With r2SCAN on HSE06 geometries, we obtain for Ti on Hf's site next to interstitial O in HfO2 (Pca21) (charge +1, spin 1/2, about C1 symmetry, nucleus: O with 1 O at 1.31 Å, 1 Ti at 2.16 Å and 1 Hf at 2.22 Å, part of the defect and with the most spin) (remark: this charge is never the stable one; the electron may be partly the host's own; the sign means little, as η is near 1) a ¹⁷O quadrupolar coupling constant CQ of -12.9 MHz.